[r2SCAN+rVV10//rev-vdW-DF2] reaction Rh(MeCp)(chd)* → Rh(MeCp)* + chd* on Rh(111) precovered with 10.2 H per nm², 1.57 nm² cell, chd: 1,3-cyclohexadiene (remark: the same calculation in rev-vdW-DF2 missed its lab check on clean surfaces' barriers; the saddle is mainly another motion than the bond's breaking; the slab's lower magnetic state isn't used; the clean surface's value is doubtful): transition-state destabilisation relative to the clean surface, both energies referenced to the gas (positive = less stable) = 0.61 eV
[optB88-vdW//rev-vdW-DF2] reaction Sc(Me-amd)3* → Sc(CH3NC(CH3)NCH2)(Me-amd)2* + H* on Al/Sc-terminated Al3Sc(111) precovered with 10.3 Sc per nm², 2.03 nm² cell, Me-amd: N,N'-dimethylacetamidinate (remark: the same calculation in rev-vdW-DF2 missed its lab check on clean surfaces' barriers; the barrier may be too high, as the path starts above the reactants' lowest state; the surface itself rearranges; it binds differently on the clean surface): transition-state destabilisation relative to the clean surface, both energies referenced to the gas (positive = less stable) = -4.82 eV
[rev-vdW-DF2] HCHO* → CH₂* + O* step on the (111) facet of Ir precovered with 1.9 hfac per nm², 1.61 nm² cell, hfac: hexafluoroacetylacetonate (remark: this method missed its lab check on clean surfaces' barriers; the clean surface's cell may differ in width): transition-state destabilisation relative to the clean surface, both energies referenced to the gas (positive = less stable) = 0.27 eV
[rev-vdW-DF2] reaction SiCl* → Cl* + Si* on Ni-terminated δ-Ni2Si(100) (axes b < a < c) precovered with 3.8 SiCl per nm², lateral cell area: 1.05 nm² (remark: this method missed its lab check on clean surfaces' barriers; the clean surface's value is doubtful): transition-state destabilisation relative to the clean surface, both energies referenced to the gas (positive = less stable) = 0.10 eV